{"formula": "Ba2Cd4Si3GeO14", "sg": "Pm", "xc": "MACE-MPA-0 (machine-learned potential)", "bulk modulus [GPa]": 69}
{"formula": "Sc2CS", "sg": "P-4m2", "xc": "PET-OMat-S (machine-learned potential)", "bulk modulus [GPa]": 86}
{"formula": "NbFe2Al", "sg": "P4/mmm", "xc": "DFT (PBEsol)", "bulk modulus [GPa]": 213}
{"formula": "Nb3W5", "sg": "Im-3m", "xc": "DFT (PBEsol)", "bulk modulus [GPa]": 270}
{"formula": "Ta2Sb2SO", "sg": "P-1", "xc": "MACE-MPA-0 (machine-learned potential)", "bulk modulus [GPa]": 58}
{"formula": "In5Sn3", "sg": "P4/mmm", "xc": "PET-OMAD-S (machine-learned potential)", "remark": "doubtful: it relaxed to a cell whose proportions differ from the given one's by over 8%", "bulk modulus [GPa]": 44}
{"formula": "GaAl4As4Sb", "sg": "Imm2", "xc": "MACE-MPA-0 (machine-learned potential)", "bulk modulus [GPa]": 72}
{"formula": "GaAl4P5", "sg": "I-4m2", "xc": "MACE-MPA-0 (machine-learned potential)", "bulk modulus [GPa]": 93}
{"formula": "Ru3Ni", "sg": "Imm2", "xc": "HSE06 hybrid DFT", "bulk modulus [GPa]": 324}
{"formula": "Mg2SnSe4", "sg": "I-42m", "xc": "BLYP+D3(BJ)", "bulk modulus [GPa]": 38}
{"formula": "Fe3Pd3Co2", "sg": "Pmmm", "xc": "SevenNet-0 (machine-learned potential)", "remark": "doubtful: it relaxed to a cell whose proportions differ from the given one's by over 8%", "bulk modulus [GPa]": 121}
{"formula": "LiLuNiSi", "sg": "F-43m", "xc": "B3LYP", "bulk modulus [GPa]": 99}
{"formula": "Hf8Ru3Pd", "sg": "P4/mmm", "xc": "r2SCAN meta-GGA", "bulk modulus [GPa]": 152}
{"formula": "CdZn3S3Se", "sg": "Cm", "xc": "DFT (PBEsol)", "bulk modulus [GPa]": 69}
{"formula": "Cd3ZnSSe3", "sg": "P3m1", "xc": "DFT (PBEsol)", "bulk modulus [GPa]": 55}
{"formula": "MgCdCu3Sn", "sg": "P6_3mc", "case": "at the lattice parameters of MgCdCu3Ga", "xc": "PET-OMAD-S (machine-learned potential)", "bulk modulus [GPa]": 152}
{"formula": "NiGe2SeTe2", "sg": "I4/mmm", "xc": "DFT (PBEsol)", "remark": "not the ground state; doubtful", "bulk modulus [GPa]": 66}
{"formula": "CrPd2Ag", "sg": "P4/mmm", "xc": "rVV10", "bulk modulus [GPa]": 132}
{"formula": "MgZrRuRh", "sg": "P-42m", "xc": "DFT (PBEsol)", "bulk modulus [GPa]": 163}
{"formula": "LiHfIrSn", "sg": "F-43m", "xc": "BLYP", "bulk modulus [GPa]": 135}
{"formula": "Zn5Se4Te", "sg": "P3m1", "xc": "Stillinger-Weber (force field)", "bulk modulus [GPa]": 74}
{"formula": "NbPt2Se5Te", "sg": "P3m1", "xc": "r2SCAN+rVV10", "bulk modulus [GPa]": 41}
{"formula": "Fe7SnAl4", "sg": "P-3m1", "xc": "MACE-MPA-0 (machine-learned potential)", "bulk modulus [GPa]": 151}
{"formula": "AuScO2", "sg": "R-3m", "case": "at the lattice parameters of AgScO2", "xc": "SevenNet-l3i5 (machine-learned potential)", "bulk modulus [GPa]": 129}
{"formula": "CaLaSeS", "sg": "P4mm", "xc": "r2SCAN meta-GGA", "bulk modulus [GPa]": 67}
{"formula": "BaB6", "sg": "Pm-3m", "xc": "r2SCAN meta-GGA", "bulk modulus [GPa]": 150}
{"formula": "Sr2LuInTe4", "sg": "Imma", "case": "ordered, space group C2/m, 62% unlike pairs", "xc": "PET-OMat-S (machine-learned potential)", "bulk modulus [GPa]": 33}
{"formula": "VAu5As", "sg": "P4/mmm", "xc": "PET-OMat-S (machine-learned potential)", "remark": "not the ground state", "bulk modulus [GPa]": 109}
{"formula": "Hf4AuCuC2", "sg": "P-6m2", "xc": "MACE-MPA-0 (machine-learned potential)", "bulk modulus [GPa]": 125}
{"formula": "Li2CdPbO4", "sg": "Imma", "case": "ordered, space group Imma, 62% unlike pairs", "xc": "SevenNet-l3i5 (machine-learned potential)", "bulk modulus [GPa]": 94}
{"formula": "LaZrNbO6", "sg": "P-31c", "xc": "DFT (PBEsol)", "bulk modulus [GPa]": 139}
{"formula": "Sr3ZnO4", "sg": "Pm-3m", "xc": "rigid-ion Morse (force field)", "bulk modulus [GPa]": 82}